Simulation summary

Compound	Symmetry	Functional	Chlorine 3p band centre (filled states only, valence band top at zero) [eV]
NaNiInCl6	P-31c	r²SCAN+U	-1.47